Task: estimate the r²SCAN+rVV10//rev-vdW-DF2 result for the reaction Ni(CO)4* → Ni(CO)3* + CO* on Si-terminated NiSi2(111) (remark: this method puts whole depositions too far uphill).
Answer: energy of reaction with all species adsorbed separately -0.22 eV

Task: estimate the optB88-vdW//rev-vdW-DF2 result for the elementary step MoOCl4* + Si* → MoOCl3* + SiCl* on Mo(321) (remark: this method puts whole depositions too far uphill).
Answer: energy of reaction with all species adsorbed separately -0.24 eV

Q: What does r²SCAN+rVV10//rev-vdW-DF2 give for cleavage of hydrogen from surface-bound C2H6, with C2H5 and H both staying adsorbed, on tetragonal WSi2(112) terminated by silicon (remark: not checked against measurements)?
A: The energy of reaction with all species adsorbed separately is -1.07 eV.

Q: What does RPBE//rev-vdW-DF2 give for the reaction CH3CH(CH3)CH(CH3)CH3* → CH3CH(CH3)C(CH3)CH3* + H* on Al-terminated RuAl(100) (remark: not checked against measurements)?
A: The energy of reaction with all species adsorbed separately is 0.65 eV.

Task: estimate the r²SCAN+rVV10//rev-vdW-DF2 result for Cl transfer from Al(Me-amd)Cl* to the Al/Sc-terminated Al3Sc(111) surface to give Al(Me-amd)* and Cl* (Me-amd: N,N'-dimethylacetamidinate) (remark: this method puts whole depositions too far uphill).
Answer: energy of reaction with all species adsorbed separately 0.15 eV

Task: estimate the r²SCAN+rVV10 result for the reaction RuCp2 → C10H9Ru* + H* (by C-H scission; RuCp2 = bis(cyclopentadienyl)ruthenium) at a full inhibitor layer of 3-hexyne (bound by hexyne → C6H9* + ½ H2; 3.2 per nm²), less one molecule per cell, on clean (0001) facet of Ru (supercell area of 1.57 nm²) (remark: not checked against measurements).
Answer: reaction energy from the separated reactants to the adsorbed products 0.11 eV

Task: estimate the RPBE//rev-vdW-DF2 result for the reaction Ti(CH3CH(CH3)O)4(NH2)* → Ti(CH3CH(CH3)O)3(NH2)* + CH3CH(CH3)O* on N/Ti-terminated TiN(100) (remark: this method puts whole depositions too far uphill).
Answer: energy of reaction with all species adsorbed separately -0.18 eV

Q: What does rev-vdW-DF2 on r²SCAN+rVV10 geometries give for the reaction Hf-O + CH3OH → Hf-OCH3 + H-O of one molecule with one Hf-O bond in HfO2 (amorphous) (attack at the Hf of one HfO7 unit, on a typical 2.17 Å bond whose leaving O is shared by 4 Hf at 101°, 106° and 130° to it) (remark: the same calculation in r2SCAN+rVV10 missed its lab check on reaction energies; a learned potential made the glass; other bonds change too; the search is unsure in glasses with a metal; the attacked bond doesn't fully break)?
A: The energy change on reaction, starting from the free gas and the gas-free glass (negative when favoured) is 3.12 eV.

Task: estimate the optB88-vdW//rev-vdW-DF2 result for the loss of one H atom from adsorbed CH3CNCH2 to the Ni/Si-terminated NiSi(111) surface, leaving CH2CNCH2* and H* (remark: not checked against measurements; the surface itself rearranges).
Answer: energy of reaction with all species adsorbed separately -0.09 eV

Task: estimate the RPBE//r²SCAN+rVV10 result for the etch step (*Si)2(*SiF)SiF → the surface without it + SiF2(g) (SiF2 leaving, with its neighbour's F) on (2×1)-reconstructed Si(100) carrying one F on every dimer atom (cell area 1.18 nm²) (remark: not checked against measurements).
Answer: ΔEr to the separated products at the best site found 3.72 eV

Task: estimate the PBE0-D3(BJ) on r²SCAN+rVV10 geometries result for the reaction Si-O + NH3 → Si-NH2 + H-O of one molecule with one Si-O bond in amorphous Si2N2O (at one 1.64 Å bond picked as typical, with the attacked Si bonded to 1 O and 3 N, and the leaving O to 2 Si at an angle of 114° to the bond) (remark: the same calculation in r2SCAN+rVV10 missed its lab check on reaction energies; a learned potential made the glass; other bonds change too; the attacked bond doesn't fully break).
Answer: energy change on reaction, starting from the free gas and the gas-free glass (negative when favoured) 1.28 eV

Q: What does r²SCAN+rVV10//rev-vdW-DF2 give for the reaction Nb(N(CH3)2)2* + H* → Nb(N(CH3)2)* + HN(CH3)2* on Si-terminated NbSi2(10-12) (remark: this method puts whole depositions too far uphill)?
A: The energy of reaction with all species adsorbed separately is 0.44 eV.

Q: What does rev-vdW-DF2 give for the reaction SiH* → H* + Si* on Si-terminated MnP-type RhSi(011) (axes b < a < c) (remark: not checked against measurements)?
A: The energy of reaction with all species adsorbed separately is -0.23 eV.

Task: estimate the r²SCAN+rVV10//rev-vdW-DF2 result for the reaction Hacac* → acac* + H* on Al/Rh-terminated RhAl(110) (Hacac: acetylacetone (enol), acac: acetylacetonate) (remark: not checked against measurements).
Answer: energy of reaction with all species adsorbed separately -0.67 eV

Task: estimate the optB88-vdW//r²SCAN+rVV10 result for the reaction BuNH2 → C4H11N* (in which the surface's N-Si bond parts; BuNH2 = butylamine) on amorphous Si3N4 with surface densities of 4.3 NH2 and 4.3 NH per nm² (supercell area of 1.16 nm²) (remark: not checked against measurements; its edge-sharing tetrahedra may be unusually reactive; one patch of a glass that a learned potential made; other bonds change too; the slab has a lower form).
Answer: ΔE, separated reactants → adsorbed products, annealed surface -1.52 eV

Task: estimate the r²SCAN+rVV10 result for the reaction Hf(NMe2)4 → Hf(NMe2)3* + NMe2* (Hf(NMe2)4 = tetrakis(dimethylamido)hafnium) at a full inhibitor layer of isopropanol (bound by iPrOH → C3H7O* + ½ H2; 4.0 per nm²) on clean (110) facet of W (supercell area of 1.48 nm²) (remark: not checked against measurements).
Answer: reaction energy from the separated reactants to the adsorbed products 1.43 eV

Task: estimate the rev-vdW-DF2 result for the reaction Al(hfac)I2* → Al(hfac)I* + I* on Al-terminated θ-CuAl2(001) (hfac: hexafluoroacetylacetonate) (remark: this method puts whole depositions too far uphill; an adsorbate has partly split).
Answer: energy of reaction with all species adsorbed separately -0.19 eV

Q: What does RPBE//rev-vdW-DF2 give for decomposition of adsorbed AlH(CH3)Cl to adsorbed AlHCl and adsorbed CH3 on Al/Ni-terminated NiAl(110) (remark: this method puts whole depositions too far uphill)?
A: The energy of reaction with all species adsorbed separately is 0.73 eV.

Task: estimate the RPBE//r²SCAN+rVV10 result for the reaction Cl* + H* → HCl(g) (recombinative desorption) with one atom from each of two neighbouring top atoms that aren't dimerised (GeH-Cl and SnH-H) on Ge(001)-(2×1):H surface, apart from the reacting sites (surface supercell of 2.56 nm²) (remark: not checked against measurements).
Answer: reaction energy including product desorption -0.15 eV, reaction energy ΔE before by-product desorption, products adsorbed -0.09 eV and desorption energy of the gas-phase product -0.05 eV

Q: What does RPBE//rev-vdW-DF2 give for the reaction CH3CH* + O* → CH2CH* + OH* on Rh(111) (remark: not checked against measurements)?
A: The energy of reaction with all species adsorbed separately is 0.42 eV.

Task: estimate the optB88-vdW//rev-vdW-DF2 result for SiFCH3* → CH3* + SiF* on Si-terminated Mo3Si(110) (remark: not checked against measurements).
Answer: energy of reaction with all species adsorbed separately 0.20 eV

Q: What does r²SCAN+rVV10 give for the reaction O-H* + Mo(NtBu)2(NMe2)2 → O-Mo(NtBu)(NHtBu)(NMe2)2* (Mo(NtBu)2(NMe2)2 = bis(tert-butylimido)bis(dimethylamido)molybdenum) on amorphous MoO3, OH coverage 4.1 nm⁻² (native MoOx model) (supercell area of 1.46 nm²) (remark: not checked against measurements; one patch of a glass that a learned potential made)?
A: The reaction energy from the separated reactants to the adsorbed products is -2.24 eV.

Q: What does r²SCAN+rVV10 give for the etch step *PtF3 + *F → PtF4(g) (the Pt is an adatom, and takes F from the terrace) on Pt(111) at a terrace loading of 8.4 F/nm² (cell area 1.07 nm²) (remark: not checked against measurements; its electronic state is in doubt; the open-shell product is less sure)?
A: The ΔE to the separated products is 2.32 eV.

Q: What does HSE06-D3(BJ)//r²SCAN+rVV10 give for the reaction H* + H* → H2(g) (recombinative desorption) at neighbouring atoms of two dimers in one row (Ge-H and Ge-H) on otherwise clean Si(001)-2×1 (2.36 nm² cell) (remark: not checked against measurements; a state with two lone dangling bonds may have a lower, spin-polarized form)?
A: The reaction energy including product desorption is 1.14 eV, the reaction energy ΔE before by-product desorption, products adsorbed is 1.04 eV and the desorption energy of the gas-phase product is 0.10 eV.

Q: What does r²SCAN on r²SCAN+rVV10 geometries give for the reaction Si-C + H2S → Si-SH + H-C of one molecule with one Si-C bond in hydrogenated amorphous silicon carbonitride (SiCN:H) with 39% H (modelled as Si36N22C28H54) (at one 1.9 Å bond picked as typical, with the attacked Si bonded to 1 N and 3 C, and the leaving C to 1 H and 3 Si at angles of 104°, 110° and 121° to the bond) (remark: the same calculation in r2SCAN+rVV10 missed its lab check on reaction energies; the glass is a bond-switching model)?
A: The energy change on reaction, starting from the free gas and the gas-free glass (negative when favoured) is 2.39 eV.

Task: estimate the optB88-vdW//rev-vdW-DF2 result for the reaction Si3H8* → SiH3SiH2* + SiH3* on Si-terminated tetragonal MoSi2(112) precovered with 16.9 Si per nm² (A = 1.24 nm²) (remark: not checked against measurements; the surface itself rearranges; the layer rearranges into a lower form than its reference; the layer has a lower arrangement that the search missed).
Answer: energy of reaction with all species adsorbed separately -1.36 eV

Task: estimate the r²SCAN+rVV10//rev-vdW-DF2 result for CH3NH2* dissociation to CH3NH* + H* over the Ru/Si-terminated CsCl-type RuSi(110) slab (remark: not checked against measurements).
Answer: energy of reaction with all species adsorbed separately 0.49 eV

Q: What does optB88-vdW//rev-vdW-DF2 give for the reaction Ti(N(CH3)2)(Cp)* → Ti(Cp)* + N(CH3)2* on Si-terminated C54-TiSi2(111) (remark: this method puts whole depositions too far uphill)?
A: The energy of reaction with all species adsorbed separately is -0.40 eV.

Q: What does r²SCAN+rVV10//rev-vdW-DF2 give for the reaction CH* + O* → OH* + C* on Ir(211) (remark: not checked against measurements)?
A: The energy of reaction with all species adsorbed separately is 0.24 eV.

Task: estimate the rev-vdW-DF2//r²SCAN+rVV10 result for the reaction O-H* + O-AlMe(OiPr)* → (O)2Al(OiPr)* + CH4 (later ligand exchange; following O-H* + AlMe2(OiPr) → O-AlMe(OiPr)* + CH4; the grafted Al is bonded to two O of the surface) on amorphous InGaZnO4 with 6.9 OH/nm² (surface supercell of 1.16 nm²) (remark: not checked against measurements; one patch of a glass that a learned potential made).
Answer: reaction energy including product desorption 0.76 eV, ΔEr at the best site identified, products at infinite separation 0.49 eV, reaction energy ΔE before by-product desorption, products adsorbed 0.59 eV and desorption energy of the gas-phase product 0.17 eV

Task: estimate the rev-vdW-DF2//r²SCAN+rVV10 result for the reaction MoF6 → MoF5* + F* at a full inhibitor layer of acetylacetone (enol) (bound by Hacac → C5H7O2* + H*; 0.7 per nm²) on amorphous SiO2 with 4.1 OH/nm² (supercell area of 1.45 nm²) (remark: not checked against measurements; a product has no bond to the surface, and might desorb; one patch of a glass that a learned potential made; the slab has a lower form).
Answer: reaction energy from the separated reactants to the adsorbed products -1.11 eV

Q: What does rev-vdW-DF2 give for breakdown of CH3CH(C)OH already adsorbed on cobalt (0001) into CH3CHC* and OH* (remark: not checked against measurements)?
A: The energy of reaction with all species adsorbed separately is -0.74 eV.